At the r2SCAN level, the (11-20) surface of InAl2P2As (space group P3m1) (4.0 Å film) (remark: doubtful: it includes the strain energy of another functional's geometry) shows a γ_surf of 0.7 J/m². At the WC level, the (110) surface of Heusler LiPd2Ge (space group Fm-3m) (6.4 Å film) (remark: doubtful: it includes the strain energy of another functional's geometry) shows a γ_surf of 1.0 J/m². According to PBE, the (100) surface of SrAgNiAs2 (space group I-4m2) (4.3 Å film) (remark: doubtful: it includes the strain energy of another functional's geometry) has a γ_surf of 0.6 J/m². According to PBEsol, the (11-20) surface of YAlN2 (space group P3m1) (6.9 Å film) has a γ_surf of 0.9 J/m². At the PET-MAD-S 1.6 (machine-learned potential) level, a monoclinic Nb3TaAsP3(0 1 0) slab (space group No. 8) (d_slab = 8.4 Å) shows a γ_surf of 2.7 J/m². At the PBE level, a cubic NiCu3(1 1 1) slab (space group No. 221) (d_slab = 6.1 Å) shows a γ_surf of 1.9 J/m². At the PET-OMAD-S (machine-learned potential) level, a C40 Sn2Hf(0001) slab (d_slab = 12.8 Å) shows a γ_surf of 1.2 J/m². At the PET-MAD-S 1.6 (machine-learned potential) level, a wurtzite cadmium(II) telluride(10-10) slab (space group No. 186) (d_slab = 12.1 Å) shows a γ_surf of 0.2 J/m².